Task: estimate the r2SCAN+rVV10 result for the etch step (*C)2(*CH)CH + HF(g) → (*C)2(*CH)CF + H2(g) (HF replacing H) on diamond(100)-(2×1) with each dimer atom capped by one H (periodic slab with a lateral area of 1.01 nm²).
Answer: C-F distance at the transition state (a bond that the reaction forms) 2.45 Å, H-H distance at the transition state (a bond that the reaction forms) 0.85 Å, scissile F–H bond length in the transition structure 1.37 angstrom, scissile C–H bond length in the transition structure 2.33 angstrom and transition-state imaginary frequency ν‡ (lower limit) 930 cm-1